DFT results

At the HSE level, Ruddlesden-Popper Ba$_{2}$ZrO$_{4}$ (space group I4/mmm) (wavelength: 200) shows a HSE06 refractive index at 200 nm of 2.66 and a birefringence at 200 nm from the HSE06 band structure of 0.231.